First-principles data

CsAsH2 [Cm], (010) facet, 11.9-Å-thick slab
functional: HSE06
film thickness measured between the outermost atomic centers: 11.23 angstrom
smallest interatomic separation: 1.520 angstrom

Ga2Al3SbP4 [Cm]
functional: MACE-MPA-0 (machine-learned potential)
formation energy: -0.46 eV per atom

Ti2N [P-31m], (10-11) surface, 12.9 Å film
functional: PBEsol
density of states within about 0.2 eV of the Fermi energy: 0.917 states/eV per atom

Rh3Sn [I4/mmm], (100) surface, 4.0 Å film
functional: WC
remark: doubtful: it includes the strain energy of another functional's geometry
γ_surf: 2.05 J/m2

Ba4AgGe [C2/c], (001) surface, 12.3 Å film
functional: r2SCAN
γ_surf: 0.43 J/m2

Ni5Ge3 [P6_3/mcm], Al dopant on a Ge site, 1 out of 12
functional: PBEsol
energy of substitution: -0.58 eV

Rb2AlGaSe3S [P1]
functional: WC
cell volume per atom: 30.7 Å3/atom

Cs2AgAuBr6 [I4/mmm]
functional: MACE-MPA-0 (machine-learned potential)
second-order elastic constant C11: 23.58 GPa
second-order elastic constant C12: 13.69 GPa
second-order elastic constant C13: 3.14 GPa
second-order elastic constant C33: 21.94 GPa
second-order elastic constant C44: 0.20 GPa
maximum zone-centre vibrational frequency of the computational cell: 226.2 cm^-1

Ru2CoNi2Al5 [P4mm], (110) surface, 8.3 Å film
functional: HSE06
remark: doubtful: it includes the strain energy of another functional's geometry
γ_surf: 2.19 J/m2

V2Ru3Ir3 [Pm], neutral Ru-on-V antisite (site 1 of 2), 32-atom cell, from the pure elements
functional: r2SCAN+SOC
remark: doubtful: it includes the strain energy of another functional's geometry
energy of formation: 0.75 eV

ScTaO4 [P2/m]
functional: r2SCAN+D3(BJ)
cell parameter a: 4.570 angstrom
lattice parameter b: 3.133 angstrom
c lattice constant: 5.492 angstrom
D_calc: 6.122 g/cm³
mean nearest-neighbour distance: 2.004 angstrom
lattice angle β of the conventional cell: 90.51 °

Pb3O4 [P4_2/mbc], P dopant on an O site (site 2 of 2), 1 out of 16
functional: r2SCAN
total spin moment ms of the cell: 0.999 μ_B
largest atomic spin magnetic moment: 0.339 μ_B

Nb2W2MoC5 [P3m1], neutral W vacancy (site 1 of 2), 40-atom cell, from the pure elements
functional: WC
remark: doubtful: it includes the strain energy of another functional's geometry
energy of formation: 6.19 eV

GeS2 [P4_2/nmc], Ti dopant on a Ge site, 1 out of 8
functional: r2SCAN+rVV10
calculated largest spacing between adjacent energy levels near the Fermi level: 0.731 eV
calculated E_gap (HOMO-LUMO): 0.731 eV
observed: undoped GeS2 (phase not stated): band gap = 3.4 eV

MgFeF4 [C2/c], O dopant on a F site (next to 1 Fe and 2 Mg), 1 out of 16
functional: r2SCAN+rVV10
total spin moment ms of the cell: 17 μ_B
largest atomic spin magnetic moment: 3.961 μ_B

VW2Ge3Si3 [I4mm], (110) facet, 4.6-Å-thick slab
functional: HSE06
remark: doubtful: it includes the strain energy of another functional's geometry
γ_surf: 2.02 J/m2

Na2AuCoO4 [Amm2], (010) facet, 7.2-Å-thick slab
functional: r2SCAN
remark: not the ground state
γ_surf: 0.29 J/m2

Co2PtNi2 [C2/m], (001) facet, 8.1-Å-thick slab
functional: PBEsol
γ_surf: 2.90 J/m2

quartz-type GeO2, Se dopant on an O site, 16.7% Se substitution
functional: HSE06
calculated largest spacing between adjacent energy levels near the Fermi level: 3.162 eV
calculated E_gap (HOMO-LUMO): 3.162 eV
observed: undoped GeO2 (hexagonal, quartz type, P3121): band gap = 6.6 eV

TaW2S4Se2, two-dimensional structure
functional: PBEsol
density of states within about 0.4 eV of the Fermi energy: 0.340 states/eV per atom

Ni6BSi2 [P31m], neutral Ni-on-Si antisite, cell size N_atoms = 27
functional: r2SCAN
average outward breathing displacement of the defect's nearest neighbours: 0.077 angstrom
max. displacement of host atoms: 0.337 angstrom

Ti2MoRh [Fm-3m]
functional: PET-OMat-S (machine-learned potential)
cell volume per atom: 15.2 Å3/atom

perovskite CaPbO3, (001) facet, 8.5-Å-thick slab
functional: MS0
remark: doubtful: it includes the strain energy of another functional's geometry
γ_surf: 0.92 J/m2

VMo2NbSe8 [P-6m2], neutral Se vacancy defect (site 1 of 4), pure-element reservoirs, 36-atom supercell
functional: r2SCAN+rVV10
energy of formation: 3.29 eV

TaPt [P4/mmm]
functional: PBEsol
cell volume per atom: 15.9 Å3/atom

Hf3NbAg4Ge8 [I4mm]
functional: r2SCAN
calculated electronic band gap: 0.00 eV

YTiNbIr2 [I-4m2], Ni substituting for Ir, 1 in 10
functional: BEEF-vdW
density of states within about 0.4 eV of the Fermi energy: 0.717 states/eV per atom

Li2Mg4Ni2Ag [Cm]
functional: r2SCAN
density of states within about 0.4 eV of the Fermi energy: 0.432 states/eV per atom
mixing energy relative to Mg6Ni2Ag and Li6Ni2Ag in the P-3m1 structure: -22.13 meV atom⁻¹

In4GaAs3Sb2 [Cm]
functional: PBEsol
modulus of rigidity (Hill average): 25.42 GPa
Young's modulus (Voigt–Reuss–Hill average): 65.41 GPa
νH: 0.286
empirical-model Hv: 3.839 GPa
longitudinal sound speed in the polycrystalline material: 3.882 km/s
vt (polycrystal): 2.124 km/s

Zn3Ga5 [R-3m], Ag dopant on a Zn site, 1 out of 12
functional: LDA
remark: doubtful
density of states within about 0.4 eV of the Fermi energy: 0.370 states/eV per atom

Fe3C [P6_322]
functional: LDA+U
density of states within about 0.4 eV of the Fermi energy: 0.555 states/eV per atom
spin polarisation in the vicinity of the Fermi level: -63.20 %
largest atomic spin magnetic moment: 2.761 μ_B

Ba3MgTaNbO9 [P3m1], neutral Ba interstitial, cell size N_atoms = 30
functional: HSE06
calculated largest spacing between adjacent energy levels near the Fermi level: 2.295 eV
calculated E_gap (HOMO-LUMO): 0.822 eV